{"compound": "V3Ru4Si", "space_group": "R-3m", "method": "r²SCAN", "average imaginary part of the interband relative permittivity (800–2500 nm)": 35}
{"compound": "Y6Sn2SbTe3", "space_group": "C2/m", "method": "r2SCAN+rVV10", "C44 [GPa]": 63.3, "C55 [GPa]": 32.1, "C66 [GPa]": 28.4, "C15 [GPa]": 16.1, "C25 [GPa]": -7.9, "C35 [GPa]": -6.5}
{"compound": "Sc-Ir-Zn compound Sc2IrZn", "space_group": "P4/mmm", "method": "r²SCAN", "avg. Bader vol. (Sc) [Å³]": 10.7, "avg. Bader vol. (Ir) [Å³]": 26.1, "avg. Bader vol. (Zn) [Å³]": 22.4}
{"compound": "Ba4OI6", "space_group": "P63mc", "method": "r2SCAN+rVV10", "mean Bader charge on barium atoms [e]": 1.51, "mean Bader charge on oxygen atoms [e]": -1.45, "mean Bader charge on iodine atoms [e]": -0.76}
{"compound": "Fe2CoNi5", "space_group": "Pbam", "method": "r²SCAN", "occupation n_3d per Fe atom": 6.6, "Fe 3d-band center vs. EF (occupied states) [eV]": -3.56, "occupation n_3d per Co atom": 7.8, "Co 3d-band center vs. EF (occupied states) [eV]": -2.51, "occupation n_3d per Ni atom": 8.8, "Ni 3d-band center vs. EF (occupied states) [eV]": -2.41}
{"compound": "CaPd2Al4", "space_group": "P42/mnm", "method": "r²SCAN", "g(EF) [per eV per atom]": 0.44}
{"compound": "Ca-Rh-Ir compound Ca2Rh3Ir", "space_group": "R-3m", "method": "r²SCAN", "cohesion energy calculated with SO coupling [eV atom⁻¹]": 4.86}
{"compound": "Ba-Pd-Au-Bi compound Ba2Pd3AuBi4", "space_group": "P-4m2", "method": "r2SCAN+rVV10", "avg. Bader vol. (Ba) [Å³]": 27.3, "avg. Bader vol. (Pd) [Å³]": 23.6, "avg. Bader vol. (Au) [Å³]": 26.1, "avg. Bader vol. (Bi) [Å³]": 28.5}